Calculated properties

compound	case	functional	remark	transition-state energy relative to the gas-phase reactant [eV]
N2H4* dissociation to 2 NH2* on Ru(10-15) pre-covered with 8.9 O atoms/nm²	supercell area of 1.35 nm²	RPBE//rev-vdW-DF2	the layer rearranges into a higher form than its reference, and a lower one may exist; the search may have missed a lower arrangement of the layer; any barrier to entering the layer is left out	-0.54